Crystal, System, Method, Remark, Oxygen-17 quadrupolar coupling C_Q [MHz]
low-density a-InGaZnO4 model with ρ = 4.75 g·cm⁻³, "O atom (bonded to 2 In, 1 Ga and 1 Zn; to 1 In, 1 Ga and 2 Zn without the defect; 2.63 Å from the defect) at interstitial H (charge -1; as a hydroxyl; nearest metals Zn at 2.4 Å, In at 2.7 Å, In at 2.8 Å, Zn at 2.9 Å and In at 2.9 Å)", LAK on r²SCAN geometries, "such values missed their lab check; a learned potential made the glass; metals trap two of the electrons, and in HSE06 such forms are almost never as stable as charge +1; includes a lasting rearrangement of the glass", 1.91